(101) face of α-cristobalite (SiO2) bearing 4.9 single silanols (≡Si–OH) per square nanometre, reaction O-In(acac)2* + H2O → O-In(OH)(acac)* + Hacac (co-reactant's ligand exchange; following O-H* + In(acac)3 → O-In(acac)2* + Hacac; the grafted In is bonded to one O and one OH of the surface), 1.63 nm² cell by transition-state theory on RPBE//r2SCAN+rVV10 (remark: r2SCAN+rVV10 missed its lab check on barriers; a higher saddle may lie on the way; a lower path may exist; the products lie above the transition state) → log10 of the rate of crossing the barrier in s⁻¹ (from the gas at 1 Torr, per free site, 100 °C) -1.7, log10 of the rate of crossing the barrier in s⁻¹ (from the gas at 1 Torr, per free site, 200 °C) -1.1, log10 of the rate of crossing the barrier in s⁻¹ (from the gas at 1 Torr, per free site, 300 °C) -0.7, log10 of the rate of crossing the barrier in s⁻¹ (from the gas at 1 Torr, per free site, 400 °C) -0.4, log10 of the rate constant of crossing the barrier in s⁻¹ (from the adsorbed state, 100 °C) 6.3, log10 of the rate constant of crossing the barrier in s⁻¹ (from the adsorbed state, 200 °C) 7.7
amorphous Si3N4 slab bearing 4.3 NH2 and 4.3 NH per square nanometer of surface, etch step (*N)3SiF + HF(g) → (*N)2SiF2 + *NH (HF breaking the Si-N back bond, with a neighbouring group of the surface as the proton's relay), at the Si that starts bonded to F at 1.60, N at 1.73, N at 1.76 and N at 1.78 Å, whose 1.78 Å bond breaks, 1.16 nm² cell by transition-state theory on HSE06-D3(BJ)//r2SCAN+rVV10 (remark: r2SCAN+rVV10 missed its lab check on barriers; a higher saddle may lie on the way; its edge-sharing tetrahedra may be unusually reactive; one patch of a glass that a learned potential made; one site of one small amorphous model; the surface is metastable, as it has a lower form) → log10 of the rate of crossing the barrier in s⁻¹ (from the gas at 1 Torr, per free site, 250 °C) -5.8, log10 of the rate of crossing the barrier in s⁻¹ (from the gas at 1 Torr, per free site, 600 °C) -2.6, log10 of the rate constant of crossing the barrier in s⁻¹ (from the adsorbed state, 25 °C) -14.4, log10 of the rate constant of crossing the barrier in s⁻¹ (from the adsorbed state, 250 °C) -3.2, log10 of the rate constant of crossing the barrier in s⁻¹ (from the adsorbed state, 600 °C) 2.8
Si(110) surface with each topmost Si atom bonded to one H atom, etch step Cl2(g) → Cl (on a further Si) + Cl (on the site's own Si and its neighbour Si), with the surface's Si-Si and Si-Si parted (the first reaction of Cl2 near the Si-Si back bond of (*Si)(*SiH)2SiCl), 1.25 nm² cell by transition-state theory on r2SCAN+rVV10 (remark: this method missed its lab check on barriers; a lower path may exist; another bond may react more easily) → log10 of the rate of crossing the barrier in s⁻¹ (from the gas at 1 Torr, per free site, 25 °C) -5.9, log10 of the rate of crossing the barrier in s⁻¹ (from the gas at 1 Torr, per free site, 250 °C) -2.2, log10 of the rate of crossing the barrier in s⁻¹ (from the gas at 1 Torr, per free site, 600 °C) -0.1, log10 of the rate constant of crossing the barrier in s⁻¹ (from the adsorbed state, 25 °C) 1.0, log10 of the rate constant of crossing the barrier in s⁻¹ (from the adsorbed state, 250 °C) 5.8
Ge(110), with one H on each top Ge atom, etch step (*Ge)(*GeH)2Ge• + COF2(g) → (*Ge)(*GeH)2GeF + COF(g) (the dangling bond taking F from COF2), 1.36 nm² cell by transition-state theory on r2SCAN+rVV10 (remark: this method missed its lab check on barriers; semilocal DFT tends to lower or remove radicals' barriers) → log10 of the rate of crossing the barrier in s⁻¹ (from the gas at 1 Torr, per free site, 25 °C) -14.7, log10 of the rate of crossing the barrier in s⁻¹ (from the gas at 1 Torr, per free site, 250 °C) -7.1, log10 of the rate of crossing the barrier in s⁻¹ (from the gas at 1 Torr, per free site, 600 °C) -2.8, log10 of the rate constant of crossing the barrier in s⁻¹ (from the adsorbed state, 25 °C) -6.9, log10 of the rate constant of crossing the barrier in s⁻¹ (from the adsorbed state, 250 °C) 1.6